DFT results

With PBEsol with a finer k-mesh on r2SCAN+rVV10 geometries, we obtain for the short-circuited Ru(0001)/Pca2_1-Hf₀.₅Zr₀.₅O₂(111)/Ru(0001) heterostructure (6 cation planes thick, ordered alloy, hcp Ru strained to fit the film, abrupt single-domain model, polarization counted from cubic fluorite, with Sn in place of all the outermost cations at its top interface, at the bottom electrode) (remark: the same calculation in r2SCAN+rVV10 missed its lab check; includes any change in the interface's bonding) an n-type SBH difference between polarization states (away from minus toward the electrode) of -0.24 eV.
With PBEsol with a finer k-mesh on r2SCAN+rVV10 geometries, we obtain for a polar Pca2_1 Hf₀.₅Zr₀.₅O₂(001) slab between the C faces of two TiC(111) electrodes shorted together (8 cation planes thick, ordered alloy, rock-salt TiC strained to fit the film, single domain, polarization counted from cubic fluorite) (remark: the same calculation in r2SCAN+rVV10 missed its lab check; an electrode reconstructed; an interface reacted; includes any change in the interface's bonding) an n-type SBH difference between polarization states (away from minus toward the electrode) of -0.47 eV.
With RPBE on r2SCAN+rVV10 geometries, we obtain for a polar Pca2_1 Hf₀.₅Zr₀.₅O₂(001) slab between the Ti faces of two TiN(111) electrodes shorted together (8 cation planes thick, ordered alloy, rock-salt TiN strained to fit the film, abrupt single-domain model, polarization counted from cubic fluorite, with La in place of all the outermost cations and 1/2 O removed for each outermost cation at its top interface, at the bottom electrode) (remark: the same calculation in r2SCAN+rVV10 missed its lab check; sensitive to spin; includes any change in the interface's bonding) an n-type SBH difference between polarization states (away from minus toward the electrode) of 0.51 eV.
With LDA on r2SCAN+rVV10 geometries, we obtain for the short-circuited Ru(0001)/Pca2_1-ZrO₂(111)/Ru(0001) heterostructure (6 cation planes thick, hcp Ru strained to fit the film, abrupt single-domain model, polarization counted from cubic fluorite, with 1/2 H added for each outermost cation at its top interface, at the bottom electrode) (remark: the same calculation in r2SCAN+rVV10 missed its lab check; includes any change in the interface's bonding) an n-type SBH difference between polarization states (away from minus toward the electrode) of -0.20 eV.
Calculations on the short-circuited Rh/PbZr₀.₅Ti₀.₅O₃/Rh heterostructure (tetragonal P4mm film, all layers (001)-oriented) (16 cation planes thick, ending in (Zr,Ti)O2 below and PbO above, ordered alloy, fcc Rh strained to fit the film, single domain, at the bottom electrode) with TASK on r2SCAN+rVV10 geometries (remark: the same calculation in r2SCAN+rVV10 missed its lab check; the electrode is strained by up to 6.0%; an interface reacted; includes any change in the interface's bonding) yield an n-type SBH difference between polarization states (away from minus toward the electrode) of 0.87 eV.
With TASK on r2SCAN+rVV10 geometries, we obtain for the short-circuited Mo(110)/Pca2_1-ZrO₂(001)/Mo(110) heterostructure (8 cation planes thick, bcc Mo strained to fit the film, abrupt single-domain model, polarization counted from cubic fluorite, with 1/2 N added for each outermost cation at its top interface, at the bottom electrode) (remark: the same calculation in r2SCAN+rVV10 missed its lab check; includes any change in the interface's bonding) an n-type SBH difference between polarization states (away from minus toward the electrode) of -0.09 eV.
Calculations on the short-circuited W(110)/Pca2_1-Hf₀.₅Zr₀.₅O₂(001)/W(110) heterostructure (8 cation planes thick, ordered alloy, bcc W strained to fit the film, abrupt single-domain model, polarization counted from cubic fluorite, with Ta in place of the metal of the electrode's first plane at its top interface, at the top electrode) with PBEsol with a finer k-mesh on r2SCAN+rVV10 geometries (remark: the same calculation in r2SCAN+rVV10 missed its lab check; includes any change in the interface's bonding) yield an n-type SBH difference between polarization states (away from minus toward the electrode) of -0.06 eV.
With PBEsol on r2SCAN+rVV10 geometries, we obtain for the short-circuited W(110)/Pca2_1-ZrO₂(001)/W(110) heterostructure (8 cation planes thick, bcc W strained to fit the film, abrupt single-domain model, polarization counted from cubic fluorite, with 1/2 F added for each outermost cation at its top interface, at the top electrode) (remark: the same calculation in r2SCAN+rVV10 missed its lab check; includes any change in the interface's bonding) an n-type SBH difference between polarization states (away from minus toward the electrode) of -0.42 eV.
With TASK on r2SCAN+rVV10 geometries, we obtain for a polar Pca2_1 HfO₂(001) slab between the Ti faces of two TiB₂(0001) electrodes shorted together (thickness 8 cation planes, AlB₂-structured TiB₂ strained in plane to the ferroelectric, atomically sharp interfaces, monodomain, polarization with respect to the cubic fluorite phase) (remark: the same calculation in r2SCAN+rVV10 missed its lab check; includes any change in the interface's bonding) an n-type SBH difference between polarization states (away from minus toward the electrode) of 0.61 eV.
With PBEsol with a finer k-mesh on r2SCAN+rVV10 geometries, we obtain for the short-circuited Cr/PbZr₀.₅Ti₀.₅O₃/Cr heterostructure (tetragonal P4mm film, all layers (001)-oriented) (17 cation planes thick, ending in PbO, ordered alloy, bcc Cr strained to fit the film, abrupt single-domain model) (remark: the same calculation in r2SCAN+rVV10 missed its lab check; sensitive to spin; a band edge is near the Fermi level in r2SCAN+rVV10, so carriers may spill into the film; electrons in the film probably pin an interface's barrier; includes any change in the interface's bonding) an n-type SBH difference between polarization states (away from minus toward the electrode) of -0.07 eV.
With PBEsol on r2SCAN+rVV10 geometries, we obtain for a short-circuited Mo(110)/wurtzite Al₀.₇₅Y₀.₂₅N(0001)/Mo(110) capacitor (8 ML (cation planes), zigzag-chain ordering of the minority cation, bcc Mo coherently strained to the film, one domain) (remark: the same calculation in r2SCAN+rVV10 missed its lab check; the electrode is strained by up to 5.1%; an interface reacted; includes any change in the interface's bonding) an n-type SBH difference between polarization states (away from minus toward the electrode) of -0.68 eV.
With LDA on r2SCAN+rVV10 geometries, we obtain for the short-circuited Mo(110)/Pca2_1-HfO₂(001)/Mo(110) heterostructure (10 cation layers thick, bcc Mo strained to match the film, single domain with abrupt interfaces, polarization relative to cubic fluorite) (remark: the same calculation in r2SCAN+rVV10 missed its lab check; includes any change in the interface's bonding) an n-type SBH difference between polarization states (away from minus toward the electrode) of -0.42 eV.
With LDA on r2SCAN+rVV10 geometries, we obtain for a shorted capacitor of wurtzite Zn0.67Mg0.33O (0001) between N-ended HfN(111) electrodes (8 cation planes thick, ordered alloy with zigzag chains of the rarer cation, rock-salt HfN strained to fit the film, abrupt single-domain model) (remark: the same calculation in r2SCAN+rVV10 missed its lab check; an electrode reconstructed; a band edge is near the Fermi level in r2SCAN+rVV10, so carriers may spill into the film; includes any change in the interface's bonding) an n-type SBH difference between polarization states (away from minus toward the electrode) of 0.60 eV.
With TASK on r2SCAN+rVV10 geometries, we obtain for a polar Pca2_1 Hf₀.₅Zr₀.₅O₂(001) slab between the C faces of two TaC(111) electrodes shorted together (8 cation planes thick, ordered alloy, rock-salt TaC strained to fit the film, single domain, polarization counted from cubic fluorite) (remark: the same calculation in r2SCAN+rVV10 missed its lab check; an electrode reconstructed; an interface reacted; includes any change in the interface's bonding) an n-type SBH difference between polarization states (away from minus toward the electrode) of -0.57 eV.
Calculations on a polar Pca2_1 ZrO₂(001) slab between the Ti faces of two TiN(111) electrodes shorted together (8 cation planes thick, rock-salt TiN strained to fit the film, abrupt single-domain model, polarization counted from cubic fluorite, with 1 O added for each outermost cation at its top interface, at the top electrode) with r2SCAN+rVV10 (remark: this method missed its lab check; includes any change in the interface's bonding) yield an n-type SBH difference between polarization states (away from minus toward the electrode) of 0.14 eV and a λ_eff of 0.013 Å.
Calculations on a short-circuited Pt(111)/wurtzite Al₀.₆₇Sc₀.₃₃N(0001)/Pt(111) capacitor (8 cation planes thick, ordered alloy with zigzag chains of the rarer cation, fcc Pt strained to fit the film, abrupt single-domain model, with Ta in place of the metal of the electrode's first plane at its top interface, at the top electrode) with PBEsol with a finer k-mesh on r2SCAN+rVV10 geometries (remark: the same calculation in r2SCAN+rVV10 missed its lab check; an electrode reconstructed; includes any change in the interface's bonding) yield an n-type SBH difference between polarization states (away from minus toward the electrode) of -0.93 eV.
With PBEsol on r2SCAN+rVV10 geometries, we obtain for a shorted capacitor of polar (Pca21) Hf0.5Zr0.5O2 (001) between Mo(110) electrodes (8 cation planes thick, ordered alloy, bcc Mo strained to fit the film, abrupt single-domain model, polarization counted from cubic fluorite, with Mg in place of all the outermost cations and 1 O removed for each outermost cation at its top interface, at the top electrode) (remark: the same calculation in r2SCAN+rVV10 missed its lab check; includes any change in the interface's bonding) an n-type SBH difference between polarization states (away from minus toward the electrode) of 0.15 eV.
With r2SCAN+rVV10, we obtain for the RhAl/Ga₀.₆₇Sc₀.₃₃N/RhAl stack in short circuit ((0001)-oriented wurtzite film, Rh-terminated (001) electrodes) (8 cation layers thick, ordered alloy with zigzag minority-cation chains, CsCl-type RhAl strained to match the film, abrupt interfaces, single domain) (remark: this method missed its lab check; includes any change in the interface's bonding) an n-type SBH difference between polarization states (away from minus toward the electrode) of 0.50 eV and a λ_eff of 0.020 Å.
Calculations on the TiN/AlN/TiN stack in short circuit ((0001)-oriented wurtzite film, Ti-terminated (111) electrodes) (8 cation planes thick, rock-salt TiN strained to fit the film, abrupt single-domain model, with 2/3 N added for each outermost cation at its top interface, at the top electrode) with PBEsol on r2SCAN+rVV10 geometries (remark: the same calculation in r2SCAN+rVV10 missed its lab check; an electrode reconstructed; includes any change in the interface's bonding) yield an n-type SBH difference between polarization states (away from minus toward the electrode) of 0.11 eV.
With RPBE on r2SCAN+rVV10 geometries, we obtain for a wurtzite ZnO(0001) capacitor with Zr(0001) electrodes under short-circuit boundary conditions (8 cation planes thick, hcp Zr strained to fit the film, single domain) (remark: the same calculation in r2SCAN+rVV10 missed its lab check; an interface reacted; sensitive to the k-mesh; a band edge is near the Fermi level in r2SCAN+rVV10, so carriers may spill into the film; includes any change in the interface's bonding) an n-type SBH difference between polarization states (away from minus toward the electrode) of 0.07 eV.
With PBEsol on r2SCAN+rVV10 geometries, we obtain for a wurtzite AlN(0001) capacitor with Ru(0001) electrodes under short-circuit boundary conditions (8 cation planes thick, hcp Ru strained to fit the film, abrupt single-domain model, with 1 N added for each outermost cation at its top interface, at the top electrode) (remark: the same calculation in r2SCAN+rVV10 missed its lab check; includes any change in the interface's bonding) an n-type SBH difference between polarization states (away from minus toward the electrode) of 0.05 eV.
Calculations on a metal–ferroelectric–metal stack (P4mm PbZr₀.₅Ti₀.₅O₃ (001) film, CoAl (001) electrodes with Co termination, short-circuited) (17 cation planes thick, ending in (Zr,Ti)O2, ordered alloy, CsCl-type CoAl strained to fit the film, abrupt single-domain model) with LDA on r2SCAN+rVV10 geometries (remark: the same calculation in r2SCAN+rVV10 missed its lab check; sensitive to spin; a band edge is near the Fermi level in r2SCAN+rVV10, so carriers may spill into the film; includes any change in the interface's bonding) yield an n-type SBH difference between polarization states (away from minus toward the electrode) of 1.13 eV.
With RPBE on r2SCAN+rVV10 geometries, we obtain for the TiN/Al₀.₈₆B₀.₁₄N/TiN stack in short circuit ((0001)-oriented wurtzite film, N-terminated (111) electrodes) (8 cation monolayers, zigzag-chain minority-cation order, rs-TiN epitaxially strained to the film, single-domain state) (remark: the same calculation in r2SCAN+rVV10 missed its lab check; an electrode reconstructed; an interface reacted; includes any change in the interface's bonding) an n-type SBH difference between polarization states (away from minus toward the electrode) of 0.06 eV.
Calculations on a polar o-phase (Pca21) Hf₀.₅Zr₀.₅O₂ (001) layer between two grounded Si-terminated CoSi₂ (001) contacts (8 cation planes thick, ordered alloy, fluorite-type CoSi2 strained to fit the film, abrupt single-domain model, polarization counted from cubic fluorite, with 1 O removed for each outermost cation at its top interface, at the bottom electrode) with LDA on r2SCAN+rVV10 geometries (remark: the same calculation in r2SCAN+rVV10 missed its lab check; the electrode is strained by up to 5.1%; electrons in the film probably pin an interface's barrier; includes any change in the interface's bonding) yield an n-type SBH difference between polarization states (away from minus toward the electrode) of -0.31 eV.
Calculations on the short-circuited Fe/KNbO₃/Fe heterostructure (tetragonal P4mm film, all layers (001)-oriented) (17-cation-layer film, NbO₂ termination, bcc-Fe strained to the film lattice, abrupt monodomain model) with r2SCAN+rVV10 (remark: this method missed its lab check; sensitive to the k-mesh; carriers spilled into the film in r2SCAN+rVV10, so barriers and fields reflect a pinned band edge, not the interface; includes any change in the interface's bonding) yield an n-type SBH difference between polarization states (away from minus toward the electrode) of 0.87 eV and a λ_eff of 0.177 Å.
With RPBE on r2SCAN+rVV10 geometries, we obtain for a polar Pca2_1 Hf₀.₅Zr₀.₅O₂(001) slab between the B faces of two TiB₂(0001) electrodes shorted together (thickness = 8 cation planes, ordered alloy configuration, misfit strain applied to the AlB₂-type TiB₂ electrodes, abrupt interfaces and a single domain assumed, polarization w.r.t. nonpolar cubic fluorite) (remark: the same calculation in r2SCAN+rVV10 missed its lab check; includes any change in the interface's bonding) an n-type SBH difference between polarization states (away from minus toward the electrode) of -0.98 eV.
With TASK on r2SCAN+rVV10 geometries, we obtain for a Pca2_1 Hf₀.₅Zr₀.₅O₂(111) ferroelectric capacitor with Ir(111) electrodes under short-circuit boundary conditions (6 cation planes thick, ordered alloy, fcc Ir strained to fit the film, abrupt single-domain model, polarization counted from cubic fluorite, with 1/2 O added and 1/2 H added for each outermost cation at its top interface, at the bottom electrode) (remark: the same calculation in r2SCAN+rVV10 missed its lab check; includes any change in the interface's bonding) an n-type SBH difference between polarization states (away from minus toward the electrode) of -0.08 eV.
Calculations on a polar Pca2_1 HfO₂(001) slab between the N faces of two WN(0001) electrodes shorted together (thickness 8 cation planes, NiAs-structured WN strained in plane to the ferroelectric, atomically sharp interfaces, monodomain, polarization with respect to the cubic fluorite phase) with PBEsol on r2SCAN+rVV10 geometries (remark: the same calculation in r2SCAN+rVV10 missed its lab check; the electrode is strained by up to 6.7%; an electrode reconstructed; includes any change in the interface's bonding) yield an n-type SBH difference between polarization states (away from minus toward the electrode) of -3.00 eV.
With PBEsol with a finer k-mesh on r2SCAN+rVV10 geometries, we obtain for the short-circuited Rh/PbTiO₃/Rh heterostructure (tetragonal P4mm film, all layers (001)-oriented) (16 cation planes thick, ending in TiO2 below and PbO above, fcc Rh strained to fit the film, abrupt single-domain model, at the bottom electrode) (remark: the same calculation in r2SCAN+rVV10 missed its lab check; carriers spilled into the film in r2SCAN+rVV10, so barriers and fields reflect a pinned band edge, not the interface; includes any change in the interface's bonding) an n-type SBH difference between polarization states (away from minus toward the electrode) of 1.03 eV.
Calculations on a shorted capacitor of wurtzite Ga0.67Sc0.33N (0001) between Mo(110) electrodes (8 cation planes thick, ordered alloy with zigzag chains of the rarer cation, bcc Mo strained to fit the film, single domain) with PBEsol on r2SCAN+rVV10 geometries (remark: the same calculation in r2SCAN+rVV10 missed its lab check; the electrode is strained by up to 5.2%; an interface reacted; includes any change in the interface's bonding) yield an n-type SBH difference between polarization states (away from minus toward the electrode) of -0.10 eV.
Calculations on a Pca2_1 Hf₀.₅Zr₀.₅O₂(111) ferroelectric capacitor with Pt(111) electrodes under short-circuit boundary conditions (6 cation planes thick, ordered alloy, fcc Pt strained to fit the film, abrupt single-domain model, polarization counted from cubic fluorite, with Si in place of all the outermost cations at its top interface, at the bottom electrode) with TASK on r2SCAN+rVV10 geometries (remark: the same calculation in r2SCAN+rVV10 missed its lab check; an electrode reconstructed; rough, as the potential in the film isn't linear; includes any change in the interface's bonding) yield an n-type SBH difference between polarization states (away from minus toward the electrode) of -0.28 eV.
With RPBE on r2SCAN+rVV10 geometries, we obtain for a polar Pca2_1 Hf₀.₅Zr₀.₅O₂(001) slab between the N faces of two NbN(111) electrodes shorted together (tFE = 8 cation layers, ordered cations, B1-NbN strained to the FE lattice, abrupt monodomain model, P vs. cubic fluorite) (remark: the same calculation in r2SCAN+rVV10 missed its lab check; an electrode reconstructed; includes any change in the interface's bonding) an n-type SBH difference between polarization states (away from minus toward the electrode) of -1.67 eV.